According to GGA-PBE, monoclinic Si2SnGe [P21/m, no. 11] (remark: doubtful: it includes the strain energy of another functional's geometry) has an energy of mixing from SiSn and SiGe in the R-3m structure of 21.41 meV/atom.